Computed values

- SiC (F-43m), B substituting for Si at an undissociated screw dislocation, Burgers vector 1/2⟨110⟩, line along ⟨110⟩, core structure: glide set, reconstructed with a double period, one defect per 12.3 Å of line: r²SCAN nearest-neighbor distance of B at the dislocation core, charge state +1 1.61 angstrom, q_Löwdin(B) at the dislocation core, defect charge q = +1 0.20 e, distance of the lowest-energy site from the dislocation core centre, charge state +1 1.1 angstrom, percentage excess in Voronoi volume, in the pristine core, at its preferred site in charge state +1 17.9 %